First-principles data

At the PBEsol level, polar orthorhombic (Pca21) ZrO2 with Ca on 3.12% of the cation sites and compensating vacancies on 1.56% of the O sites (lattice-matched to the polar phase's (111) plane under 0% biaxial strain, own minimum-energy orientation, cation disorder from a single Zr31CaO63 SQS) (remark: not checked against measurements) shows a shortest edge of the pseudocubic cell of 5.057 Å, a middle edge of the pseudocubic cell of 5.090 Å and a longest edge of the pseudocubic cell of 5.258 Å. At the r2SCAN level, Zn-Nb codoped zincblende GaN with 8.33% and 4.17% of the cations replaced, respectively (0 GPa, Ga42Zn4Nb2N48 quasirandom supercell, single configuration) (remark: not checked against measurements) shows a lattice constant a of 4.524 Å. According to rev-vdW-DF2, the surface dissociation step AlH(CH3)2Cl* + * → AlH(CH3)2* + Cl* on Al/Ni-terminated NiAl(110) has a Al-Cl distance in the transition state (breaking bond) of 2.44 Å, a magnitude of the transition state's imaginary frequency (rigid slab) of 76 cm-1, a net Bader charge on the adsorbate in the transition state of -0.82 e and a zero-point correction to the forward barrier of -0.01 eV. According to transition-state theory with Eckart tunneling on ωB97M-V//ωB97X-D3(BJ), the gas-phase ligand-exchange reaction SiF4 + SiH2Cl2 → SiClF3 + SiH2ClF (remark: not checked against measurements) has a log10 of the rate constant in cm³ molecule⁻¹ s⁻¹ (100 °C, high-pressure limit) of -35.1, a log10 of the rate constant in cm³ molecule⁻¹ s⁻¹ (200 °C, high-pressure limit) of -30.7, a log10 of the rate constant in cm³ molecule⁻¹ s⁻¹ (300 °C, high-pressure limit) of -27.7 and a log10 of the rate constant in cm³ molecule⁻¹ s⁻¹ (400 °C, high-pressure limit) of -25.6. According to RPBE + harmonic transition-state theory on rescaled r²SCAN geometries and vibrations, an extra O atom in amorphous Ta50C25N25 (mean over cells, no tunneling) (remark: not checked against measurements; a saddle's energy may be too low, if the glass itself settled; a most stable site has a host atom moved to another place, and a lower one may have been missed; mostly host atoms move at a saddle, so the prefactor is poor; for H in metallic glasses such barriers are mostly above the measured ones; a learned potential made the glass; may be off by several orders of magnitude) has a log10 of the diffusivity in m²/s (25 °C) of -44.5, a log10 of the diffusivity in m²/s (100 °C) of -36.9 and a log10 of the diffusivity in m²/s (400 °C) of -23.4. At the r²SCAN-D4//ωB97X-D3(BJ) level, the gas-phase dissociative ionization e⁻ + SiCl2(OiPr) → SiCl2⁺ + OiPr + 2 e⁻ (remark: not checked against measurements) shows a thermochemical threshold energy at 0 K of 12.55 eV. At the LAK level, interstitial oxygen in a monoclinic HfO2(010) stack between W(110) electrodes (1.7 Å from the outermost electrode layer at interface 1, areal density 9.4×10¹³ cm⁻²) (remark: one site in one model; only its sign was checked against measurements) shows a shift of the electron barrier (positive if the effective work function rises) of 0.09 eV. According to r²SCAN+rVV10, wurtzite ZnO with Li on 16.7% of the cation sites and In on 16.7% of the cation sites (stress-free, one quasi-random Zn32Li8In8O48 cell) has a mean Born effective charge of O (perpendicular to c) of -2.04 e and a mean Born effective charge of O (along c) of -2.11 e. At the HISS level, the gallium-vacancy pair (Ga_Zn–V_O) in monoclinic InGaZnO4 (P2/m) (ordered cations, at the O site with nearest neighbours 3 In + 1 Zn (d_avg = 2.12 Å), spin moment 0 μB in the +3 charge state and 1 μB in the +2 charge state) (remark: one charge is never the lowest (negative U); the pair isn't bound at some charges; such values missed their lab check) shows a relaxation energy (charge +3, from the geometry of charge +2) of 1.12 eV, a Huang Rhys factor (charge +3, from the geometry of charge +2) of 43, an effective phonon energy (charge +3, along the +3/+2 configuration coordinate) of 22 meV, an effective phonon energy (charge +2, along the +3/+2 configuration coordinate) of 22 meV and an emission width at 0 K (hole capture at charge +2) of 0.46 eV. At the ωB97M-V/SMD//B3LYP-D4 level, the first transition state in the aqueous cleavage of the Si-N bond of Si(NH2)3-NHSiH3 (a cluster model of silicon nitride) by HF with H3PO4 (3 further explicit waters, etchant at 1 mol/L, its parts already together, associative path; at this point: Si-F forms) (remark: the vibrations don't confirm a saddle) shows a Si-N Wiberg bond order (bond to the leaving group) of 0.89, an intrinsic atomic orbital charge on the central Si of 1.80 e, an intrinsic atomic orbital charge on the leaving N of -1.17 e and a Si-F Wiberg bond order (forming bond) of 0.08. According to HSE06-D3(BJ)//r²SCAN+rVV10 with a CCSD(T) cluster correction, the etch step (*Si)2CCl2 + HCl(g) → (*Si)CHCl2 + *SiCl (HCl breaking the C-Si back bond; once the site has reacted with 1 Cl2; C in place of the reacting Si atom) on Cl-Si(100) surface (2×1, 1 Cl on each dimer atom) (1.18 nm² surface cell) (remark: not checked against measurements; includes the strain of a crowded layer) has an adsorption energy before reaction (negative if bound) of -0.15 eV and a reaction energy (from the separated reactants to the product) of -0.58 eV. At the r2SCAN level, the Σ5 (210)[001] symmetric tilt CSL boundary in L1₂ Al3Sc with Al substituted by Cl (areal solute density 1/1.12 nm⁻²) (remark: not checked against measurements) shows a Rice-Wang change in the work of separation per solute atom (negative if embrittling) (solute at its most stable site on either fracture surface) of -3.02 eV, a change in the work of separation per area (solute at its most stable site on either fracture surface) of -0.43 J/m² and a free-surface segregation energy from a substitutional site in bulk Al3Sc (negative if bound) (solute at its most stable site on either fracture surface) of -4.54 eV. According to HSE06 on r²SCAN+rVV10 geometries, defect-pyrochlore CaGeO3 (stress-free) (remark: not checked against measurements; the defect-pyrochlore cell's phonons weren't tested) has an energy relative to the perovskite phase of 1252.0 meV per formula unit. At the r2SCAN level, an O atom (bonded to 1 In, 1 Ga and 2 Zn at 1.88 to 2.20 Å) in amorphous In-Ga-Zn oxide (In:Ga:Zn = 2:3:1) (defect-free, quenched sample 2) (remark: such values missed their lab check; a learned potential made the glass) shows a quadrupole coupling C_Q of ¹⁷O of -3.64 MHz and a field-gradient asymmetry η of 0.62. According to r2SCAN, WAlB MAB phase (remark: not checked against measurements) has a Fermi surface area summed over both spins of 13.4 Å⁻², a mean Fermi velocity of 5.71 ×10⁵ m/s and a density of states at the Fermi level of 0.184 states/(eV atom). At the transition-state theory on r²SCAN+rVV10 level, (1,3-cyclohexadiene)(p-cymene)ruthenium adsorbed on amorphous HfO2 with 6.7 OH per nm² (1.19 nm² cell) (remark: not checked against measurements; one patch of a glass that a learned potential made) shows a Arrhenius activation energy of molecular desorption (250 °C) of 1.34 eV, a log10 of the prefactor of molecular desorption in s⁻¹ (250 °C) of 18.6, a log10 of the rate constant of molecular desorption in s⁻¹ (150 °C) of 2.6, a log10 of the rate constant of molecular desorption in s⁻¹ (250 °C) of 5.7, a log10 of the rate constant of molecular desorption in s⁻¹ (350 °C) of 7.7 and a log10 of the rate constant of molecular desorption in s⁻¹ (450 °C) of 9.2. According to HSE06-D3(BJ)//r²SCAN+rVV10, an inhibitor layer of 1-hexene (bound by BuCHCH2 + H* → C6H13*) on amorphous SiO2 with 4.1 OH/nm² (1.45 nm² supercell) (remark: r2SCAN+rVV10 missed its lab check on layers' densities and losses; one patch of a glass that a learned potential made; the slab has a lower form; this layer may not form) has a reaction energy per added molecule (from 0 to 0.7 per nm²) of -1.37 eV, a reaction energy per added molecule (from 0.7 to 1.4 per nm²) of -1.16 eV, a reaction energy per added molecule (from 1.4 to 2.1 per nm²) of -1.17 eV, a reaction energy per added molecule (from 2.1 to 2.8 per nm²) of -1.03 eV, a reaction energy per added molecule (from 2.8 to 3.4 per nm²) of -0.84 eV and a reaction energy per added molecule (from 3.4 to 4.1 per nm²) of 0.01 eV. At the PBE0-D3(BJ)/SMD//B3LYP-D4 level, the aqueous cleavage of the Si-O bond of Si(OSiH3)F2-OSiH3 (a cluster model of SiO2) by H2O2 (keeping its O-O bond) (3 further explicit waters, etchant at 1 mol/L, an alternative to the lowest path found, associative path) (remark: this method missed its lab check) shows a Gibbs energy barrier at 25 °C (largest rise from the reactants or any minimum reached first) of 82.5 kJ/mol. At the PBE0-D3(BJ)//ωB97X-D3(BJ) level, the gas-phase dissociative electron attachment e⁻ + Mo(NtBu)Cl → Mo(NtBu)⁻ + Cl (remark: not checked against measurements) shows a thermochemical threshold energy at 0 K of 4.41 eV. According to a collision-limit estimate on ωB97M-V//PBE0-D3(BJ), the gas-phase reaction In(mmp)3 → In(mmp)2 + mmp (mmp: 1-methoxy-2-methyl-2-propoxo) (remark: not checked against measurements) has a log10 of an upper bound on the high-pressure rate constant in s⁻¹ (200 °C) of -18.9, a log10 of an upper bound on the high-pressure rate constant in s⁻¹ (300 °C) of -11.7 and a log10 of an upper bound on the high-pressure rate constant in s⁻¹ (400 °C) of -6.8. At the rev-vdW-DF2 level, the reaction N2H4* → 2 NH2* on Mo(110) precovered with 1.7 (Cp) per nm² (1.75 nm² cell) (remark: this method missed its lab check on clean surfaces' barriers) shows an activation barrier from the adsorbed reactant of 0.23 eV and a reverse activation barrier from the separately adsorbed products of 3.01 eV. According to HSE06-D3(BJ)//r²SCAN+rVV10, HfCl4 adsorbed on a full inhibitor layer of bis(dimethylamino)dimethylsilane (bound by SiMe2(NMe2)2 + H* → SiC4H12N* + C2H7N; 2.0 per nm²), less one molecule per cell, on amorphous TiO2 with 4.1 OH/nm² (1.46 nm² supercell) (remark: not checked against measurements; includes a rearrangement of the surface; one patch of a glass that a learned potential made) has a molecular adsorption energy (negative if bound) of -2.05 eV. According to r2SCAN, a Ga vacancy decorated with 3 H near the a-Al2O3/a-InGaZnO4 heterointerface (0.4 Å deep in a-InGaZnO4, measured from interface 1) (remark: one site in one model; includes a wider rearrangement of the stack; the same calculation in HSE06 missed its lab check) has a transition level above valence band of amorphous InGaZnO4 (+4/0) of 0.41 eV. At the CCSD(T)//ωB97X-D3(BJ) level, the gas-phase DI channel e⁻ + WOBr → 2e⁻ + WO⁺ + Br (remark: not checked against measurements; some of this molecule's thresholds have a large triples correction) shows a thermochemical threshold energy at 0 K of 11.68 eV.